Simulation summary

N-terminated ε-TaN(10-11) with one Ta atom 3.3 Å below the surface replaced by Al / rev-vdW-DF2 / height of Al above the clean surface's top atoms -3.19 Å / displacement of Al from the lattice site 0.18 Å / distance from Al to the nearest N 1.93 Å / distance from Al to the nearest Ta 2.77 Å / Bader charge of Al 2.16 e / largest displacement of a host atom 0.15 Å